First-principles data

| Formula | Symmetry | Case | Theory | Remark | Result | expt. |
|---|---|---|---|---|---|---|
| PtAg3 | Pm-3m | Fe substituting for Pt, 1 in 8 | HSEsol | - | net spin magnetic moment per cell 3.373 μ_B; highest spin magnetic moment among all atomic sites 3.607 μ_B | - |
| SnMgGe2O6 | R3, #146 | - | rVV10 | - | atomic volume 13.4 Å³/atom | - |
| GaIn3Zn2Mg12 | P-6, #174 | - | SevenNet-0 (machine-learned potential) | - | E_form -0.09 eV/atom | - |
| Ba5Sr2Au2 | P-3m1 | (11-20) surface, 6.7 Å film | r2SCAN meta-GGA | - | mean nearest-neighbor separation 3.678 Å; separation of the film's two opposite outermost atomic planes 4.558 Å; smallest interatomic separation 3.178 Å | - |
| V2CGe | R3m, #160 | - | DFT (PBEsol) | - | bulk modulus 203 GPa | V2CGe (MAX phase, P63/mmc): bulk modulus 165 GPa |
| ZnCd2Se3(110) slab | Cmc2_1, #36 | t_film = 4.1 Å | r2SCAN meta-GGA | - | γ_surf 0.29 J/m² | - |
| Hg2Cd3Se5 | Cm, #8 | In-on-Cd substitution (In_Cd) (site 2 of 2), 1-in-9 replacement | DFT-LDA | doubtful: it includes the strain energy of another functional's geometry | substitutional energy 0.36 eV | - |
| MoPdP2 | P6_3/mmc, #194 | neutral P on the Pd site (P_Pd), 32-atom simulation cell, with respect to the elemental phases | mBEEF | doubtful: it includes the strain energy of another functional's geometry | formation energy 2.86 eV | - |
| Hg2ZnO3 | Cmc21 | (100) surface, 10.5 Å film | MACE-MPA-0+D3(BJ) (machine-learned potential) | - | γ_surf 0.57 J/m² | - |
| IrCo2Pt | R-3m | (11-20) surface, 4.0 Å film | r2SCAN meta-GGA | - | electron work function 4.53 eV | - |
| Ga5NiSc6 | Cmmm, #65 | - | DFT (PBEsol) | - | DOS within ~0.4 eV of E_F 0.665 states/eV per atom; Hill shear modulus 37.57 GPa; Young's modulus E in the Hill approximation 99.03 GPa; isotropic Poisson ratio (VRH) 0.318; polycrystalline longitudinal elastic wave velocity v_l 5.155 km/s; transverse acoustic velocity v_T in polycrystalline form 2.664 km/s | - |
| ZnTi4GeC2(11-20) slab | P-6m2, #187 | t_film = 4.6 Å | r2SCAN meta-GGA | - | DOS within ~0.2 eV of E_F 0.547 states/eV per atom | - |
| Al3V5 | I4/mmm, #139 | - | DFT (PBEsol) | without LO-TO splitting | maximum zone-center phonon frequency (no LO-TO splitting) 424 1/cm | - |
| PtRh2V(100) slab | Ama2, #40 | t_film = 6.5 Å | DFT (PBEsol) | - | γ_surf 2.49 J/m² | - |
| Ge6TeSe5 | Cm, #8 | - | DFT (PBEsol) | - | average nearest-neighbor distance around Se (CN = 6) 2.819 Å | - |
| A-type Y2O3 | P-3m1 | Rh substituting for Y, 1 in 12 | r2SCAN meta-GGA | - | substitutional energy 8.63 eV | - |
| ScY2LaP4 | P2/m, #10 | neutral Sc vacancy (V_Sc), 32 atoms per supercell | BEEF-vdW | - | DOS within ~0.4 eV of E_F 0.377 states/eV per atom | - |
| Ba (elemental barium) | - | thin film exposing the (0001) face, thickness ≈ 14 Å, Ca substituted for the outermost Ba | MS-PBEl | - | electron work function 2.46 eV | - |
| LiH3O2 | C2/m, #12 | neutral H vacancy (V_H) (site 2 of 2), 48 atoms per supercell | RS-DDH | doubtful | calculated maximum gap around the Fermi energy 5.703 eV | - |
| GaNi3Ca2Si4 | C222, #21 | Co-on-Ni substitution (Co_Ni) (4-fold site), 1-in-9 replacement | r²SCAN+rVV10 | - | DOS within ~0.4 eV of E_F 0.415 states/eV per atom | - |
| GeSi2 | P63/mmc | P substituting for Si (next to 4 Si), 1 in 24 | r2SCAN meta-GGA | - | unit-cell parameter a 3.885 Å; c lattice constant 19.13 Å; average of the 4 shortest interatomic distances from the doping site 2.353 Å; atomic volume change ΔΩ/Ω_0 -0.396 % | - |
| Ge2SbS3 | P-1, #2 | neutral Sb vacancy (V_Sb), 36-atom simulation cell, with respect to the elemental phases | BEEF-vdW | doubtful: it includes the strain energy of another functional's geometry | formation energy -0.17 eV | - |
| clinopyroxene FeCaGe2O6 | - | - | PBEsol+DMFT | - | maximum PM-phase persistent d-shell moment 3.856 μ_B; maximum short-time (τ = 0) d-shell moment 3.875 μ_B | - |
| TiVFeCo | F-43m | (110) surface, 4.1 Å film | r2SCAN meta-GGA | doubtful | γ_surf 2.23 J/m² | - |